| crystal | symmetry | case | functional | remark | total magnetic moment per atom [μB/atom] |
|---|---|---|---|---|---|
| tetragonal MnFe₂Ni | No. 139 | - | PBEsol | doubtful | 0.48 |
| Fe₄Ge | - | thin (110)-oriented layer, t ≈ 9 Å, outermost Fe atoms replaced with Os | PBEsol | - | 1.28 |
| inverse trirutile Cr₂TeO₆(001) slab | - | film thickness 13.7 Å | PBEsol | - | 0.44 |
| tetragonal Sr₂Mn₃As₂O₂(100) slab | No. 139 | film thickness 7.8 Å | HSE06 | - | 1.49 |
| La₂Rh₂Bi | - | thin (100)-oriented layer, ≈8-Å-thick layer with the outermost La substituted by Ce, indices in the ordered crystal's lattice basis | PBEsol | - | 0.11 |
| orthorhombic FeCd₆ | No. 63 | - | PBEsol | - | 0.28 |
| hexagonal TiPdIn | No. 189 | - | HSE06 | doubtful | 0.26 |
| AgCuF6 | R-3 | - | HSE06 | - | 0.00 |